Simulation summary

When AgHfZn4 in P6/mmm is calculated with DFT (PBEsol), the density of states N(E) averaged over approximately EF ± 0.2 eV is 0.389 states/eV per atom, the arithmetic mean of the Voigt and Reuss shear moduli is 50.41 GPa, the Young's modulus (Voigt–Reuss–Hill average) is 131.4 GPa, the elastic stiffness c11 is 210.2 GPa, the elastic stiffness c12 is 75.75 GPa and the elastic stiffness c13 is 64.18 GPa.